* amorphous InGaZnO$_4$, O atom (bonded to 2 In and 1 Ga; 2.79 Å from the defect) at an O vacancy (charge +2; the missing O was bonded to 1 In, 1 Ga and 1 Zn; nearest metals Zn at 2.3 Å, In at 2.6 Å, Ga at 2.7 Å, Zn at 3.2 Å and In at 3.4 Å): LAK on r2SCAN geometries (remark: such values missed their lab check; a learned potential made the glass) ¹⁷O NMR quadrupolar coupling parameter C_Q 4.83 MHz